First-principles data

According to HSE06@PBE, the (100) facet of Al3As2Sb (Imm2) (d_slab = 6.2 Å) has an E_vac − E_VBM of 5.56 eV. According to PBE, the (11-20) facet of LiNbO3-type magnesium metasilicate (d_slab = 9.8 Å) has an E_vac − E_VBM of 6.46 eV. At the PBE level, the (11-20) facet of MgZnO2 (P-6m2) (d_slab = 3.5 Å) shows an E_vac − E_VBM of 4.90 eV. At the PBE level, the (010) facet of alpha-vanadium pentoxide (Pmmn) (d_slab = 11.5 Å) shows an E_vac − E_VBM of 6.58 eV.